Simulation summary

## pristine Mo(110), MoCl5 adsorbed on a full inhibitor layer of octylphosphonic acid (bound by OctPO3H2 → PC8H18O3* + ½ H2; 5.9 per nm²), 1.54 nm² cell
transition-state theory on optB88-vdW//r²SCAN+rVV10 results
remark: not checked against measurements; the adsorbed precursor is ionized, so this holds only at about one per cell; with estimated vibrations
molecular desorption activation energy from the local Arrhenius slope at 400 °C: 1.10 eV
250 °C rate constant for desorption as the intact molecule, as log10(k/s⁻¹): 6.2
400 °C rate constant for desorption as the intact molecule, as log10(k/s⁻¹): 8.6
550 °C rate constant for desorption as the intact molecule, as log10(k/s⁻¹): 10.1

## bare (001) face of TiSi2 in the C54 structure (Strukturbericht notation), H2O adsorbed on a full inhibitor layer of butylphosphonic acid (bound by BuPO3H2 → PC4H10O3* + H*; 3.8 per nm²), 1.57 nm² cell
r²SCAN+rVV10 results
remark: includes a rearrangement of the surface; the slab has a lower form
d_min(O_molecule–Ti_surface): 2.13 Å
d_min(H_molecule–O_surface): 1.62 Å
maximum adsorption-induced O–H bond stretching in the molecule: 4 %
sum of the Bader net atomic charges over the adsorbed molecule: 0.01 e